Simulation summary

Compound; System; Method; Remark; (+3/+2) charge transition level above the VBM of orthorhombic Hf0.5Zr0.5O2 [eV]
near-interface O vacancy complexed with 2 H atoms at o-Hf0.5Zr0.5O2(100)/a-SiO2; located 0.3 Å inside the orthorhombic Hf0.5Zr0.5O2 layer from interface 1; HSE06; "one site in one model; a metastable level; the passivant doesn't stay bonded at the defect; its depth differs with its charge; this method missed its lab check"; 1.47